DFT results

compound, symmetry, theory, result
C14H15Cl2NS, P-1, r²SCAN+rVV10, hull distance 169 meV per atom; cohesive energy (E_coh) 4.75 eV per atom; mass density 1.47 g cm⁻³
YSc2N3, Immm, r²SCAN shifted to the HSE06 gap, calculated energy difference ΔE (absorption onset minus band gap) 0.63 eV; direct absorption onset at α = 10 μm⁻¹ 1.87 eV; absorption coefficient at 589 nm from direct transitions 16 per μm; ideal solar cell efficiency for a 0.5 μm thick absorber with direct absorption only 15.3 %